DFT results

PET-MAD-S 1.6 (machine-learned potential) predicts that CuTlSSe [I212121] has a ΔHf of -0.33 eV atom⁻¹.